compound & space group & case & theory & remark & quadrupole coupling eQVzz/h of ²⁷Al [MHz] & field-gradient asymmetry η \\
\hline
wurtzite aluminum nitride & No. 186 & complex of an Al-site vacancy and Al-site Zr (V_Al–Zr_Al), charge -1, spin 1/2, about C1 symmetry, nucleus: Al with 4 N at 1.86 to 1.89 Å, 1.89 Å from the atom with the most spin & HSE06 & the sign means little, as η is near 1 & -4.37 & 0.98 \\